monoclinic HfO2 (P21/c), interstitial Co, net spin 1 μB at charge 0 and 0 μB at charge -1 by DD-r2SCAN + one-dimensional multiphonon theory with HSE06 coupling (remark: such values missed their lab check badly, and real capture can be far faster) → direct non-radiative multiphonon capture cross-section for electrons at 300 K, defect initially in charge state 0 1.2e-15 cm²